DFT results

formula & space group & case & theory & remark & result \\
\hline
vacant O site near the boundary between non-crystalline Al2O3 and non-crystalline InGaZn4O7 & - & z = 2.2 Å into amorphous InGaZn4O7, with z = 0 at interface 1 & HISS & one site in one model; a metastable level in HSE06; the glass itself may hold the carrier; a lower structure may be missing; the same calculation in HSE06 missed its lab check & thermodynamic transition level ε(+2/+1) relative to the valence band maximum of amorphous InGaZn4O7 2.85 eV \\
zinc-blende GaAs & F-43m & interstitial Ag & r2SCAN with HSE06 band edges + a hydrogenic model with r2SCAN's band mass & a lower state may be missing; spin-orbit coupling matters here, and is left out; less sure for a partly filled d or f shell & ε(+/0) − E_v 1.35 eV; E_c − ε(+/0) 0.01 eV \\
α-quartz silicon(IV) oxide & P3221, trigonal & point defect Cr_Si, μ_i = μ_i(pure element) for every species & HSE06 & a hybrid suits this metal reservoir poorly; not checked against measurements & ΔE_f(q = -2) with the Fermi energy at the VBM 15.78 eV \\
the aqueous cleavage of the Si-Si bond of SiF3-SiH3 (a cluster model of silicon) by F⁻ & - & 3 further explicit waters, etchant at 1 mol/L, associative path & PBE0-D3(BJ)/SMD//B3LYP-D4 & this method missed its lab check & free energy of the pre-reaction complex with respect to the isolated reactants at 25 °C 46.8 kJ mol⁻¹; relative free energy ΔG of the adduct IM1 at 25 °C (separated reactants taken as zero) -17.7 kJ mol⁻¹; free energy of the second transition state (formation of the Si–O bond) relative to the isolated reactants at 25 °C 5.0 kJ mol⁻¹; ΔG of the second intermediate vs. separated reactants (adduct, 25 °C) -0.3 kJ mol⁻¹; Gibbs energy of the third transition state relative to the separated reactants (Si-Si breaks and 2 H transfers, 25 °C) 59.4 kJ/mol; ΔG of the product complex vs. separated reactants (25 °C) -116.6 kJ mol⁻¹ \\
Ru(0001), with a full layer of H in fcc hollows & - & O atom (bonded to C) of intact adsorbed CO, coverage 0.99 per nm² & PBEsol ΔSCF on r2SCAN+rVV10 geometries & - & BE(O 1s) relative to the Fermi edge with single-line experimental calibration 532.38 eV \\
extra Tl atom in organosilicate glass (SiCOH), CH2 bridge fraction 25% & - & total charge +1, sample mean over the set of cells & r2SCAN & not checked against measurements; the glass is a bond-switching model & E_m for migration 10 Å away from the lowest-energy site 0.98 eV \\
4H-carborundum & - & B_C–C_i center, 4H polytype, charge 0, spin 1/2, on the quasi-cubic site of C, about Cs symmetry, nucleus: B with 1 C at 1.39 Å and 2 Si at 1.87 to 1.90 Å, part of the defect, 1.39 Å from the atom with the most spin & r2SCAN on HSE06 geometries & this charge is never the stable one & ¹¹B quadrupolar coupling constant C_Q 5.46 MHz; N↑ − N↓ in the atom's Voronoi cell 0.068 electrons \\
rutile-phase TiO2 in which, per 16 formula units, Ta occupies 4 of the Ti sites and 1 Ti site is left empty & - & lowest-energy config. found, stress = 0, SG F222, ideal rutile axes, a ≤ b & PBEsol on r2SCAN+rVV10 geometries & not checked against measurements; the rutile cell can't hold a distortion that may lower it & mean Born dynamical charge of titanium in the a direction 5.93 e; avg. Ti Born effective charge (BEC, bb component) 5.93 e; mean cc component of the Born effective charge tensor of Ti 7.32 e; mean Born dynamical charge of tantalum in the a direction 7.66 e; avg. Ta Born effective charge (BEC, bb component) 7.66 e; mean cc component of the Born effective charge tensor of Ta 7.61 e \\
bond-breaking step that turns adsorbed AlH(CH3)2 into adsorbed Al(CH3)2 plus hydrogen adatom on Al/Ni-terminated NiAl(110) & - & - & r2SCAN+rVV10//rev-vdW-DF2 & this method puts whole depositions too far uphill & ΔE of reaction with adsorbates at infinite separation -0.14 eV \\
the reaction Al(CH3CH(CH2)CH3)3Cl* + RuCl(CO)3* → Al(CH3CH(CH2)CH3)2Cl* + Ru(CH3CH(CH2)CH3)Cl(CO)3* on Al-terminated RuAl(100) & - & - & optB88-vdW//rev-vdW-DF2 & this method puts whole depositions too far uphill & ΔE of reaction with adsorbates at infinite separation 0.34 eV \\
H interstitial in amorphous In-Zn-O (In:Zn = 1:1) & - & - & HSE06 & a learned potential made the glass; not checked against measurements; the RPA puts such levels lower in energy; some of its traps are shallow in r2SCAN, and may ionise in a larger cell & sample-to-sample standard deviation of the ε(+1/-1) charge transition level, each charge state at its most stable site 0.23 eV \\
bare Cu(111) & - & surface Cu atom (bonded to 9 Cu, and to C of the adsorbate; 0.1 Å above the adsorbate-free surface's top heavy atom; one of 3 alike) beside intact adsorbed CH3, coverage 1.14 per nm² & r2SCAN on r2SCAN+rVV10 geometries & - & Cu Bader charge (ground state) 0.12 e; net Bader charge of the core-ionized copper atom, core-hole charge included 0.62 e \\
Re(0001) with 3.8 O per nm² on its terrace & - & etch step *ReO + *O → ReO2(g) (the Re is an adatom, and takes O from the terrace), 1.05 nm² cell & r2SCAN+rVV10 & - & Re-O separation at the saddle point (bond formed in the reaction) 2.81 Å; Re-O distance at the transition state, a bond that the reaction breaks, shorter of two 2.02 Å; Re–O distance at the saddle point, longer of two bonds broken by the reaction 2.05 Å; lower bound on the barrier's imaginary frequency along the reaction coordinate at the transition state 53 cm^-1 \\
aqueous reaction Si(NH2)2(OH)-NHSiH3 + HF + H3PO4 (Si–N cleavage, silicon nitride cluster model) & - & associative mechanism, 3 additional explicit waters, preformed etchant complex at 1 mol/L & LC-ωPBE-D3(BJ)/SMD//B3LYP-D4 & this method missed its lab check & free energy of the pre-reaction complex with respect to the isolated reactants at 25 °C -0.7 kJ mol⁻¹; relative free energy ΔG of the adduct IM1 at 25 °C (separated reactants taken as zero) -80.2 kJ mol⁻¹; free energy of the second transition state (formation of the Si–O bond) relative to the isolated reactants at 25 °C -50.4 kJ mol⁻¹; ΔG of the second intermediate vs. separated reactants (adduct, 25 °C) -69.0 kJ mol⁻¹; ΔG(INT3, adduct) vs. separated reactants at 25 °C -109.8 kJ mol⁻¹; relative Gibbs energy of TS4 (Si-N bond breaking, 25 °C, separated reactants set to zero) -78.9 kJ mol⁻¹ \\
atomic F adsorbed on amorphous HfO2 with 6.7 F per nm² & - & areal density of adsorbates: 0.84 nm⁻² & r2SCAN+rVV10 & one small patch, and a learned potential made the glass; the surface is metastable, as it has a lower form & q_ads (Bader, net) -0.73 e; ΔE_vac on adsorption 0.64 eV; absolute value of the Hirshfeld magnetic moment on the adsorbate 0.00 μ_B \\
amorphous InGaZnO4 & - & O atom (bonded to 2 In and 1 Zn; to 3 In and 1 Zn without the defect; 2.78 Å from the defect) at interstitial H (charge -1; as H on metal; nearest metals In at 1.8 Å, In at 1.9 Å, Ga at 3.1 Å, Ga at 3.2 Å and Zn at 3.4 Å) & r2SCAN & such values missed their lab check; a learned potential made the glass; usually not the lowest form at this charge; includes a lasting rearrangement of the glass & nuclear quadrupole coupling constant C_Q of ¹⁷O 5.35 MHz; asymmetry parameter η of the electric field gradient tensor 0.21 \\
amorphous Ga2O3 & - & interstitial H (charge 0; as a hydroxyl; nearest metals Ga at 2.2 Å, Ga at 2.6 Å, Ga at 2.7 Å, Ga at 2.7 Å and Ga at 2.7 Å) & r2SCAN & not checked against measurements; a learned potential made the glass; this form is never the stable one in HSE06 & rms EPR linewidth ΔB_rms (whole pattern, In, Ga and H hyperfine structure) 130.1 mT; standard deviation of the full EPR spectrum due to In, Ga and H hyperfine splittings excluding the largest-contributing nucleus 4.6 mT; spin PR (fraction of the ~180-atom supercell) 0.020 \\
a-InGaZnO (In:Ga:Zn = 2:3:1) & - & O atom (bonded to 3 In; 3.34 Å from the defect) at interstitial H (charge -1; as a hydroxyl; nearest metals Zn at 2.4 Å, In at 2.5 Å, In at 2.5 Å, In at 2.6 Å and In at 2.9 Å) & r2SCAN & not checked against measurements; a learned potential made the glass; metals trap two of the electrons, and in HSE06 such forms are almost never as stable as charge +1; includes a lasting rearrangement of the glass; without the cell's charged background, about 0.2 eV higher per unit of positive charge; with the core hole its sign may differ & initial-state chemical shift of the O 1s binding energy from its mean in the defect-free film -0.67 eV; initial-state contribution to the O 1s binding energy shift, referenced to the same atom with no defect present 0.07 eV \\
HCOOH* + F* → HCOO* + HF* on Ir(111) (11.6 F/nm² precoverage) & - & periodic surface cell of 1.03 square nanometres & harmonic transition-state theory on optB88-vdW//rev-vdW-DF2 & the same calculation in rev-vdW-DF2 missed its lab check on clean surfaces' barriers; only an estimate, as no saddle converged; may be too fast, as any rise to the separated fragments isn't counted & log10 of the forward rate coefficient in s⁻¹ per surface site at 200 °C, for unit coverages of the reactants 7.8; log10 of the forward rate coefficient in s⁻¹ per surface site at 300 °C, for unit coverages of the reactants 8.8; log10 of the forward rate coefficient in s⁻¹ per surface site at 400 °C, for unit coverages of the reactants 9.6 \\
CrB-type HfAl & - & - & r2SCAN+SOC & not checked against measurements & total Fermi surface area, summed over both spins 24.0 Å⁻²; mean Fermi velocity v_F 5.90 ×10⁵ m/s; g(E_F), electronic density of states per atom at the Fermi level 0.514 states/(eV atom) \\
hexagonal lanthanum sesquioxide & P-3m1, trigonal & point defect Al_La, spin state with total moment 0 μB for defect charge 0 and 1 μB for defect charge -1 & HSE06 & depends on the cell's size; from an extrapolated curve; such barriers missed their lab check, and real ones can be far lower & non-radiative electron-capture barrier by Marcus theory, starting from charge state 0 0.08 eV \\
HfO2 (polar orthorhombic, Pca2_1) co-doped with La on 6.25% and Gd on 6.25% of cation sites, with charge-compensating vacancies on 3.12% of the O sublattice & - & zero stress, single Hf28La2Gd2O62 SQS, single domain, axis 1 ∥ long axis, axis 3 ∥ P (fluorite reference) & r2SCAN & not checked against measurements & piezoelectric coefficient e33 -0.76 C/m²; piezoelectric coefficient e31 -0.51 C/m²; piezoelectric coefficient e32 -0.91 C/m²; piezoelectric coefficient e15 0.01 C/m²; piezoelectric coefficient e24 0.79 C/m² \\
reaction Ti(N(CH3)2)3(Cp)* → Ti(cyclo[CCHCHCHCH])(N(CH3)2)3* + H* on N/Ti-terminated TiN(100) & - & - & rev-vdW-DF2 & this method missed its lab check & E_a from the adsorbed reactant 0.76 eV; TS energy vs. gas-phase reactant -0.12 eV \\
gaseous Ru(acac)(CO) & - & name: (acetylacetonato)(carbonyl)ruthenium & ωB97X-D3(BJ) & - & shortest Ru–O bond length (central atom to ligand) 2.001 Å; longest Ru(center)–O(ligand) distance 2.034 Å; center-to-ligand Ru-C separation 1.856 Å; min ∠C-Ru-O 91 degrees; largest ∠C–Ru–O 177 degrees; oxygen–ruthenium–oxygen angle 93 degrees \\